DFT results

single Ga adatom on H/Ru(0001) (θ_H = 1 ML in fcc hollows); transition-state theory on r²SCAN+rVV10 (remark: this method missed its lab check on barriers; only a scale, as the barrier is under 3 kT); k_hop per path along the easiest direction (T = 100 °C): 9.1e+10 s⁻¹; k_hop per path along the easiest direction (T = 250 °C): 2.1e+11 s⁻¹; k_hop per path along the easiest direction (T = 400 °C): 3.3e+11 s⁻¹
single Ta atom adsorbed on the Cu(100) surface at a biaxial tensile strain of 1.5%; transition-state theory on RPBE with r²SCAN+rVV10's prefactor (remark: not checked against measurements; functionals disagree on its spin); k_hop per path along the easiest direction (T = 25 °C): 4.0 s⁻¹; k_hop per path along the easiest direction (T = 100 °C): 910 s⁻¹; k_hop per path along the easiest direction (T = 250 °C): 450000 s⁻¹; k_hop per path along the easiest direction (T = 400 °C): 1.4e+07 s⁻¹